DFT results

At the SCAN level, SbNiF₆ in #148 (at 4.5 GPa) shows a total magnetic moment per atom of 0.14 μB per atom.
According to r2SCAN+rVV10, tetragonal CHN in I4mm has an electron effective mass m* of 0.99 m_e.